Simulation summary

reaction Rh(cod)(Cp)* → Rh(cod)* + (Cp)* on Rh(100), cod: 1,5-cyclooctadiene / harmonic transition-state theory on RPBE//rev-vdW-DF2 (remark: the path may rise further; only an estimate, as no saddle converged) / decadic logarithm of the forward rate coefficient in s⁻¹ at 200 °C: 4.1 / decadic logarithm of the forward rate coefficient in s⁻¹ at 300 °C: 5.5 / decadic logarithm of the forward rate coefficient in s⁻¹ at 400 °C: 6.5 / log10 of the reverse rate constant in s⁻¹ at 300 °C, per site at unit coverages: -10.9 / log₁₀ of the surface reaction probability per collision from the gas phase at 300 °C: -9.7
NH2/NH-terminated β-Si3N4(0001) with 6.0 NH2 nm⁻² and 6.0 NH nm⁻², C atom (in a molecule with no bond to the surface; bonded to 2 O and C) of intact adsorbed tBuCOOH, θ = 0.67 nm⁻² / HSE06 ΔSCF on r²SCAN+rVV10 geometries (remark: its lab check passed, but had no case like this; less sure, as electrons probably drifted into a level that the hole pulls down) / C 1s core ionization energy (relative to the vacuum level of the surface with no adsorbate, calibrated using one experimental peak): 292.71 eV
Cl diffusion along the Ir Σ5(001) twist GB (fcc) / PBEsol (remark: the same calculation in r2SCAN missed its lab check) / energy change on segregation from the lowest-energy site in bulk Ir (negative if energetically favourable): -1.93 eV
Ga2O3 in the amorphous phase, O atom (bonded to 3 Ga; 2.60 Å from the defect) at an O vacancy (charge +2; the missing O was bonded to 3 Ga; nearest metals Ga at 1.7 Å, Ga at 2.0 Å, Ga at 2.8 Å, Ga at 3.3 Å and Ga at 3.3 Å) / LAK on r²SCAN geometries (remark: such values missed their lab check; a learned potential made the glass; includes a lasting rearrangement of the glass) / ¹⁷O NMR quadrupolar coupling parameter C_Q: 5.29 MHz
the reaction Mo((CH3)3CN)2(N(CH3)2)2* → Mo((CH3)3CN)2(N(CH3)2)* + N(CH3)2* on Mo(110) precovered with 14.3 Al per nm², 1.75 nm² cell / harmonic transition-state theory on RPBE//rev-vdW-DF2 (remark: may be too fast, as any rise to the separated fragments isn't counted) / log₁₀ of the surface reaction probability per collision from the gas phase at 300 °C: -22.4
HZO (HfZrO4) in No. 7, W substituting for Hf, polar orthorhombic, Hf–Zr ordered on alternate (001) planes, defect charge 0, spin 1, roughly C1-symmetric / r²SCAN on HSE06 geometries / total spin population on the Hf atoms: 0.03 electrons / total spin population on the O atoms: 0.43 electrons / total spin population on the W atoms: 1.47 electrons / total spin population on the Zr atoms: 0.07 electrons
Sr/W co-substituted Pca2₁ Hf0.5Zr0.5O2 (Sr on 3.12% of cation sites, W on 3.12% of cation sites), stress-free, single Hf15Zr15SrWO64 special quasirandom structure, collective polarization reversal through the nonpolar tetragonal intermediate / r2SCAN (remark: the same calculation in r2SCAN+rVV10 missed its lab check; probably an upper bound; real films switch at far lower fields) / homogeneous-switching coercive field from the path's steepest slope, forward: 9.8 MV/cm / backward-switching intrinsic E_c, from the steepest gradient of the energy–polarization path: 8.8 MV/cm
gas-phase insertion MoHCp(CO)3 + SiH2 → Mo(SiH3)Cp(CO)3 / r²SCAN-D4//ωB97X-D3(BJ) (remark: the same calculation in ωB97M-V missed its lab check on transition metals' reaction enthalpies) / molar reaction enthalpy Δ_rH at T = 298 K: -289.8 kJ mol⁻¹